Simulation summary

Q: What does harmonic transition-state theory on RPBE//rev-vdW-DF2 give for the reaction Ru(CH2CHCHCH2)(PhEt)* + O* → Ru(CH2CHCHCH)(PhEt)* + OH* on Ru(0001) precovered with 5.0 O per nm² (1.59 nm² cell, PhEt: ethylbenzene) (remark: a pose with a barely broken bond is lower; an adsorbed state may be short-lived; may be too fast, as any rise to the separated fragments isn't counted)?
A: The log10 of the forward rate constant in s⁻¹ at 200 °C, per site at unit coverages is 0.1, the log10 of the forward rate constant in s⁻¹ at 300 °C, per site at unit coverages is 2.4 and the log10 of the forward rate constant in s⁻¹ at 400 °C, per site at unit coverages is 4.1.